DFT results

## ZrMo2 Laves phase, (1 0 0) surface, Zr-terminated, with 2 Mo beneath and, on the other side, terminated by 2 Mo, with Zr beneath
DFT-r2SCAN results
average surface energy: 2.91 J/m²
mean direction-averaged surface stress (tensile positive): 2.4 N/m

## Cr3Si-type V3As, (1 0 0) surface, V2As-terminated, with V beneath and, on the other side, V-terminated, with V2As beneath
DFT-r2SCAN results
average surface energy: 2.55 J/m²
mean direction-averaged surface stress (tensile positive): 2.5 N/m

## Ti2AlC in R3m, no. 160, (01-12) surface, Al-terminated, with Ti beneath and, on the other side, Ti-terminated, with C, Ti and Al beneath
DFT-r2SCAN results
average surface energy: 2.03 J/m²
mean direction-averaged surface stress (tensile positive): 0.3 N/m

## Ba5Sb2OSe in P4/mmm, (001) surface, ending in BaSe over Ba and, on the other side, ending in Ba over Sb
r2SCAN+rVV10 results
average surface energy: 0.44 J/m²
mean direction-averaged surface stress (tensile positive): 0.9 N/m

## AgMnS2 in C2/m, no. 12, (0 0 1) surface, S-terminated, with Mn beneath and, on the other side, Ag-terminated, with S beneath
DFT-r2SCAN results
average surface energy: 0.76 J/m²
mean direction-averaged surface stress (tensile positive): 1.3 N/m

## Ba2Ir3O9 in I23, no. 197, (1 1 1) surface, terminated by 3 O (out of BaO3), with 3 O beneath and, on the other side, terminated by Ba (out of BaO3), with 3 O beneath
DFT-r2SCAN results
average surface energy: 1.21 J/m²
mean direction-averaged surface stress (tensile positive): 0.3 N/m

## ScMg3Au2 in Pmc21, no. 26, (0 1 1) surface, terminated by a half layer of Mg, with Mg, Au and Mg beneath and, on the other side, terminated by a half layer of Mg, with Au and Mg beneath
DFT-r2SCAN results
average surface energy: 1.07 J/m²
mean direction-averaged surface stress (tensile positive): 1.0 N/m

## Ca5Mg4Rh4 in I4/m, no. 87, (1 1 0) surface, Ca-terminated, with Ca and Rh beneath and, on the other side, Ca-terminated, with Rh beneath
DFT-r2SCAN results
average surface energy: 0.86 J/m²
mean direction-averaged surface stress (tensile positive): 0.9 N/m